[r²SCAN+U] Fe2(SO4)3 (space group R-3): elastic constant (C11) = 96.0 GPa, elastic constant (C12) = 14.0 GPa, elastic constant (C13) = 39.6 GPa, elastic constant (C33) = 90.4 GPa, elastic constant (C44) = 41.0 GPa, elastic constant (C14) = -7.4 GPa